Within r2SCAN+rVV10, an isolated Ti adatom at the B-type step (triangular microfacet) on Ir(111) is found to have a minimum Ir distance at the step's foot of 2.43 angstrom, a Bader net atomic charge at the bottom of the step of 1.45 e and a Hirshfeld local magnetic moment magnitude at the bottom of the step of 0.00 Bohr magnetons.